At the MS-PBEl level, the (11-20) Zr2TaC2N surface (P3m1) (8.1 Å thick film) shows a work function Φ of 2.9 eV.
According to r²SCAN, a (0001) film of Pd3Ni (≈9-Å-thick layer) has a work function Φ of 5.1 eV.
At the HSE level, the (11-20) In2CoNiSb2 surface (R3m) (8.7 Å thick film) shows a work function Φ of 4.6 eV.
At the r²SCAN level, the (100) surface of ZrPS (P4/nmm) (5.3 Å film) shows a work function Φ of 4.0 eV.
According to HSE, the (110) RuZn4 surface (I4/m) (4.4 Å thick film) has a work function Φ of 3.1 eV.
At the GGA-PBEsol level, a substitutional Ir impurity at the vanadium site (Ir_V) in a sheet of PdV2Te6 (1 out of 6) shows a work function Φ of 4.8 eV.
According to GGA-PBEsol, a neutral Pb vacancy in a sheet of In2PbF4 (28-atom cell) (remark: doubtful) has a work function Φ of 4.9 eV.
At the GGA-PBEsol level, the (010) MgIn3Sn2 surface (Cmmm) (7.1 Å thick film) shows a work function Φ of 4.1 eV.